DFT results

interstitial C at the asymmetric 61.9° grain boundary (1 -5 5)/(-7 -1 1) (Σ17) in fluorite CoSi2, site ranked 14 of 107 from the most stable by a learned potential, 0.99 solute atoms per nm² | LAK + Landauer transport (remark: the same calculation in r2SCAN missed its lab check on pure metals' clean boundaries; may not be converged) | increase in resistance-area product over the clean boundary -0.2 fΩ m² | specific resistance (resistance × area) 2.89 fΩ m² | 1 − T̄ for electrons incident from the (1 5̄ 5) grain (T̄ = mean transmission probability) 69.7 % | 1 − T̄ for electrons incident from the (7̄ 1̄ 1) grain (T̄ = mean transmission probability) 69.3 % | Landauer conductance per unit area 0.2409 ×10¹⁵ S/m²
O vacancy decorated with NH near the interface of amorphous HfO₂ on amorphous In₂O₃, 6.5 Å from interface 1 on the amorphous In₂O₃ side | r²SCAN (remark: one site in one model; the passivant doesn't stay bonded at the defect; this method missed its lab check) | N-H bond length, charge state +2 1.028 angstrom | harmonic N–H stretching wavenumber in charge state +2 3297 cm⁻¹ | anharmonic nitrogen-hydrogen stretching wavenumber, charge +2 3121 cm⁻¹ | harmonic ν̃(N–D) for defect charge +2 2409 cm⁻¹ | anharmonic ν(N-D), q = +2 2315 cm⁻¹
ruthenium monosilicide [Pm3̄m], free-standing wire, 0.57 nm across and running along [100],, modeled as a periodic Ru₃Si₃ cell of 6 atoms | r²SCAN | N(EF) 0.390 states/(eV atom)
CHNH* → HCN* + H* on the Mo/Si-terminated (110) surface of tetragonal MoSi₂ | harmonic transition-state theory on r²SCAN+rVV10//rev-vdW-DF2 (remark: the same calculation in rev-vdW-DF2 missed its lab check on barriers) | log10(k1/s⁻¹), forward step, T = 200 °C -0.1 | log10(k1/s⁻¹), forward step, T = 300 °C 2.3 | log10(k1/s⁻¹), forward step, T = 400 °C 4.0 | log10 of the reverse rate constant in s⁻¹ at 300 °C, per site at unit coverages 4.0
wurtzite Ga0.75Sc0.25N with In on 16.7% of the cation sites, stress-free, one quasi-random Ga28Sc12In8N48 cell, uniform polarization reversal through the layered hexagonal structure | r²SCAN+rVV10 | transition-state cell volume normalized per cation site 24.33 Å³ | c/a ratio at the transition state 1.331 | calculated bandgap energy (at the transition state) 1.7 eV
aqueous silicon–hydrogen bond oxidation in the SiH₂(SiH₃)–H cluster model of Si with peracetic acid as the oxidizing agent, stepwise oxidative pathway, 1 M etchant, 3 added explicit waters | ωB97M-V/SMD//B3LYP-D4 (remark: this method missed its lab check) | largest free energy barrier at 25 °C measured from the reactants or any preceding minimum 143.2 kJ mol⁻¹ | log10 of the Eyring rate constant per bond (s⁻¹) at 25 °C and 1 M etchant -12.3 | decimal logarithm of the second-order Eyring rate coefficient per bond in dm³ mol⁻¹ s⁻¹ at 25 °C and infinite dilution -12.3
a-SiOCN containing 11 at.% H (Si₄₀O₄₀N₁₈C₁₀H₁₄ cell), reaction Si-C + HF → Si-F + H-C of one molecule with one Si-C bond, Si–C scission at a site chosen as representative, 1.88 Å bond, target Si bound to 2 O, 1 N and 1 C, leaving-group C to 2 H and 2 Si at 106°, 106° and 129° to the cleaved bond | r²SCAN+rVV10 (remark: the glass is a bond-switching model) | calculated supercell bandgap at the Γ point prior to insertion of the molecule 4.34 eV | calculated cell bandgap at the Γ point with the molecule adjacent, prior to reaction 4.27 eV | calculated Eg(Γ) at the transition state 4.20 eV | calculated band gap Eg of the simulation cell (Γ point, product) 4.33 eV
amorphous In-Ga-Zn oxide (In:Ga:Zn = 1:3:6), O atom (bonded to 1 In, 1 Ga and 2 Zn; 2.88 Å from the defect) at interstitial H (charge +1; as a hydroxyl; nearest metals Zn at 2.5 Å, In at 2.5 Å, Zn at 2.8 Å, In at 2.8 Å and Zn at 2.8 Å) | r²SCAN (remark: such values missed their lab check; a learned potential made the glass) | ¹⁷O C_Q -1.97 MHz | electric-field-gradient (EFG) asymmetry η 0.34
amorphous In-Ga-Zn oxide (In:Ga:Zn = 2:1:1), O atom (neighbours Ga at 1.88 Å (which has 4 O), Ga at 2.02 Å (5 O), In at 2.15 Å (6 O), In at 2.40 Å (6 O); 2.6 Å from the defect) at an O vacancy (charge +2; the missing O was bonded to 2 Ga and 1 Zn; nearest metals Zn at 2.0 Å, Ga at 2.2 Å, Ga at 2.3 Å, Ga at 2.5 Å and Ga at 3.3 Å), 1 eV broadening, energy scale calibrated to ZnO's measured peak | LAK with a full core hole on r²SCAN geometries (remark: not checked against measurements; a learned potential made the glass) | absolute height of the 1st of 4 peaks in the oxygen K-edge absorption spectrum 0.93 Mb | O K-edge absorption cross section at the 2nd of 4 peaks 0.57 Mb | maximum cross-section of the 3rd of 4 peaks in the O K-edge absorption spectrum 0.76 Mb | O K-edge XAS intensity at the top of peak 4 of 4 (as a cross section) 0.42 Mb
Cu₂O(100) with 5.6 bridging OH per 100 Å² (model for the native oxide on copper), tetrakis(ethylmethylamido)hafnium adsorbed, in-plane cell area 1.43 nm², pressure of the gas 10 Pa | transition-state theory on rev-vdW-DF2//r²SCAN+rVV10 (remark: not checked against measurements) | base-10 logarithm of the equilibrium fractional coverage of the intact adsorbate at 250 °C, without reactions -7.6
gaseous MgMe2⁺, doublet, cation of: dimethylmagnesium | ωB97X-D3(BJ) | net Hirshfeld charge on the Mg atom 0.80 e | Hirshfeld charge q of the least positively charged methyl ligand 0.04 e | most positive Hirshfeld ligand charge q(CH3) 0.16 e | Hirshfeld spin population on the Mg atom 0.00 | minimum Hirshfeld spin population of an individual coordinated methyl group 0.40 | highest Hirshfeld spin population on one methyl ligand 0.60
YAl₃ [P6₃/mmc], exactly stoichiometric | r²SCAN + transition-state theory with r²SCAN vibrations (remark: this method missed its lab check on diffusion in compounds; a lower path may exist) | local Arrhenius slope −kB ∂ln D/∂(1/T) at 300 °C for net-transport, non-tracer D of Y along c 5.13 eV | log10 D_Y (cm²/s) at 100 °C, ∥ c, net transport, not tracer -66.9 | log10 D_Y (cm²/s) at 300 °C, ∥ c, net transport, not tracer -42.8 | log10 D_Y (cm²/s) at 400 °C, ∥ c, net transport, not tracer -36.1 | D0,c(Y), net-transport diffusivity, not tracer 200 cm²/s | activation volume ΔV* of the net-transport diffusion coefficient of Y along c (not the tracer coefficient) 0.64 atomic volumes
B–O cleavage of [B(OH)₃-OSiH₃]⁻(aq) by HF₂⁻(aq) (borosilicate glass cluster model), explicit solvation by 3 extra waters, 1 molar etchant, dissociative channel | r²SCAN-D4/SMD//B3LYP-D4 (remark: this method missed its lab check; the change with temperature is unreliable; continuum solvation is poor at so high a charge) | log10 of the Eyring rate constant per bond (s⁻¹) at 80 °C and 1 M etchant 6.9
bare Pt(111), tetrakis(dimethylamido)hafnium adsorbed on a full inhibitor layer of 3-hexyne (bound by hexyne → C6H9* + ½ H2; 3.0 per nm²), 1.67 nm² cell, gas at 10 Pa | transition-state theory on rev-vdW-DF2//r²SCAN+rVV10 (remark: not checked against measurements; with estimated vibrations) | base-10 logarithm of the equilibrium fractional coverage of the intact adsorbate at 250 °C, without reactions -9.8
Sr-doped m-Hf₀.₅Zr₀.₅O₂ (P21/c), 3.12 cat% Sr, with 1.56% compensating O vacancies, epitaxially strained to the (111) plane of the polar phase at -1% biaxial strain, in its own lowest-energy orientation, single Zr₁₆Hf₁₅SrO₆₃ SQS | r²SCAN+rVV10 (remark: not checked against measurements; the monoclinic phase is strongly distorted) | ⟨ε^S⟩, static relative permittivity 26.6 | static permittivity normal to the film at fixed strain, with its long axis at about 55° to the film's normal, its twofold axis at about 55° to the film's normal and the normal within its acute angle 24.4 | ε∞ (mean) 4.68 | smallest principal component of the clamped static dielectric tensor 17.1 | intermediate principal component of the static permittivity tensor (clamped) 24.1 | largest principal static εr at constant strain 38.4
gas-phase dissociative electron attachment e⁻ + SiHMe2Cl → SiHMe2⁻ + Cl | r²SCAN-D4//ωB97X-D3(BJ) (remark: not checked against measurements) | 0 K thermochemical threshold energy 4.06 eV
gaseous Cu(NEtMe)⁻, doublet, anion of: (ethylmethylamido)copper | ωB97X-D3(BJ) | Cu–N distance 1.916 angstrom
gas-phase dissociative electron attachment e⁻ + MoCl(NCMe)2 → Mo(NCMe)2⁻ + Cl, NCMe: acetonitrile | PBE0-D3(BJ)//ωB97X-D3(BJ) (remark: not checked against measurements) | 0 K thermochemical threshold energy 3.58 eV
reaction of the F⁻ anion with Ga(OH)₂(H₂O)–OGa(OH)₂(H₂O) (model compound for Ga₂O₃) that cleaves the Ga–O linkage in water, explicit solvation by 3 further H2O, 1 mol dm⁻³ etchant, mechanism in which the metal first coordinates the new ligand | ωB97M-V/SMD//B3LYP-D4 (remark: this method missed its lab check; the metal has fewer neighbors than in many solids, so may react far more easily than its film; the metal may hold too few waters; ωB97M-V's barriers on metals are below measured ones; forms with a further bridge, which can be much lower, were left out) | gas-phase electronic contribution to ΔG‡ at 25 °C -220.9 kJ mol⁻¹ | continuum solvation contribution to ΔG‡ at 25 °C 151.1 kJ mol⁻¹ | zero-point vibrational energy (ZPVE) contribution to the Gibbs energy of activation at 25 °C 24.8 kJ mol⁻¹ | thermal enthalpy term ΔH‡_therm of the Gibbs energy of activation at 25 °C -11.5 kJ mol⁻¹ | entropy term (-TΔS) of the free energy barrier at 25 °C 85.1 kJ mol⁻¹
amorphous gallium-zinc oxide (1:5 Ga:Zn), Zn atom (neighbours O at 1.88, 1.93 and 1.98 Å; H at 1.59 Å; nearest metal Ga at 2.97 Å; 1.59 Å from the defect) at interstitial H (charge 0; as H on metal; nearest metals Zn at 1.6 Å, Zn at 1.7 Å, Zn at 2.6 Å, Zn at 2.7 Å and Ga at 3.3 Å) | r²SCAN (remark: a learned potential made the glass; the structure isn't a minimum in HSE06; the isotropic part lacks core polarization; this form is never the stable one in HSE06) | A_iso(⁶⁷Zn) 13.4 MHz | ⁶⁷Zn hyperfine principal value (smallest in magnitude) 2.5 MHz | principal ⁶⁷Zn hyperfine coupling constant of intermediate magnitude 7.3 MHz | largest-magnitude principal component of the zinc-67 hyperfine interaction 30.3 MHz
O-terminated TiN(111) with 1 ML O on the sites of the next N layer and H on 1/3 of the O atoms, bis(ethylcyclopentadienyl)ruthenium adsorbed on a full inhibitor layer of trimethoxy(propyl)silane (bound by Si(nPr)(OMe)3 + H* → SiC5H13O2* + CH4O; 1.8 per nm²), 1.62 nm² supercell | r²SCAN+rVV10 (remark: not checked against measurements) | ΔE_ads for the molecularly adsorbed state (negative = stable) -0.84 eV
a free-standing (112) film of 8 cation layers cut from tetragonal (P42/nmc) ZrO2, indexed on a 3.6 × 3.6 × 5.2 Å cell, with 3 HCl taken up on each face per 37 Å² cell | r²SCAN+rVV10 (remark: not checked against measurements; it may have no barrier to the lower form; sensitive to the arrangement of H; only metastable; the k-mesh can miss a band edge) | E_vac − E_CBM(bulk) averaged over both faces 4.21 eV
the gas-phase dissociative electron attachment e⁻ + SiCl2(NCMe) → SiCl(NCMe)⁻ + Cl, NCMe: acetonitrile | B2GP-PLYP-D3(BJ)//ωB97X-D3(BJ) (remark: not checked against measurements) | 0 K thermochemical threshold energy 2.63 eV
InGaZnO₄ quenched into the amorphous state at 270 K ps⁻¹, O atom (bonded to 2 In, 1 Ga and 1 Zn at 1.90 to 2.25 Å), sample 8, generated by quenching, no defect introduced | r²SCAN with semicore states (remark: such values missed their lab check; a learned potential made the glass) | ¹⁷O C_Q 3.77 MHz
solid Zr(C8H14NO2)2(OtBu)2 (C8H14NO2 has SMILES CC1(C)COC(C(C)(C)[O-])=N1), ordered model of a disordered molecular solid, P21/c symmetry, primitive-cell Z = 4 | r²SCAN+rVV10//rev-vdW-DF2 (remark: the same calculation in rev-vdW-DF2 missed its lab check on differences between like compounds) | E_sub (no ZPE or thermal corrections) 142.1 kJ mol⁻¹ | ΔH_sub(298 K) estimated as ΔE_static − 2RT 137.1 kJ mol⁻¹
c-boron nitride, N vacancy, charge +2, spin 1/2, about Td symmetry, nucleus: B with 4 N at 1.55 to 1.57 Å, 2.57 Å from the atom with the most spin, mean of 12 alike | DD-PBE0 on HSE06 geometries | isotropic component of the boron-11 hyperfine interaction 2.51 MHz | dipolar hyperfine coupling T of ¹¹B (A∥ = a_iso + 2T) 0.67 MHz | atomic spin population (Voronoi partitioning) 0.003 electrons
α-quartz silica, O vacancy next to a Mg dopant on a Si site, minimum-energy configuration at every charge state | HSE (remark: not checked against measurements) | lowest principal value of the elastic dipole tensor for q = -2, EF = E_VBM (positive = expansive) -3.0 eV | middle of the three eigenvalues of the elastic dipole P, charge state q = -2, Fermi level pinned at the VBM, P > 0 for expansion 3.8 eV | largest principal value of the elastic dipole tensor in charge state -2 with the Fermi level at the VBM (positive for lattice expansion) 6.7 eV
single Ag atom on freestanding 1H-phase MoSe₂ monolayer with both Se atoms removed from each of two neighbouring columns | RPBE on r²SCAN+rVV10 geometries (remark: the same calculation in r2SCAN+rVV10 missed its lab check) | binding energy at the global-minimum site with respect to the free atom, positive if bound 1.58 eV | saddle-point energy for passing through, measured from the free-atom limit -0.37 eV | most favorable site energy, adatom on the perfect sheet as reference -1.42 eV | transition-state energy for passing through the sheet, relative to an adatom on the pristine sheet -0.20 eV
single Mn atom on freestanding pristine monolayer GaS | HSE06+rVV10 on r²SCAN+rVV10 geometries (remark: not checked against measurements; a trap on the path costs more to leave; assumes that the spin changes freely) | through-sheet diffusion barrier from where the atom lands 1.07 eV
GaN (wurtzite), In content 33.3% of cation sites, (0001) growth plane, +2% biaxial strain, one quasi-random Ga₃₂In₁₆N₄₈ simulation cell, free of domain walls | DFT-LDA (remark: the same calculation in r2SCAN+rVV10 missed its lab check) | d33,f (clamped film, out-of-plane) 4.23 pm/V
gaseous (2,4-dimethylpentadienyl)(ethylcyclopentadienyl)ruthenium (Ru(EtCp)(dmpd)), C atom (bonded to 2 H, C and Ru; one of 2 alike), gas phase, single molecule | r²SCAN+rVV10 | shortest C–H bond length 1.08 angstrom | largest bond length d(C–H) 1.09 angstrom | C–C bond length 1.43 angstrom | d_C-Ru 2.16 angstrom
amorphous In-Ga-Zn oxide (In:Ga:Zn = 5:1:3), O atom (bonded to 1 In, 1 Ga and 2 Zn at 1.85 to 2.30 Å), defect-free, quenched sample 2 | r²SCAN with semicore states (remark: such values missed their lab check; a learned potential made the glass) | ¹⁷O C_Q 4.05 MHz